{"compound": "orthorhombic PdSnSb2", "space_group": "Cmmm, #65", "method": "DFT-LDA", "volume [Å³ per atom]": 23.9}
{"compound": "orthorhombic MgScMoO4", "space_group": "Imma, #74", "method": "r²SCAN+D3(BJ)", "volume [Å³ per atom]": 11.3}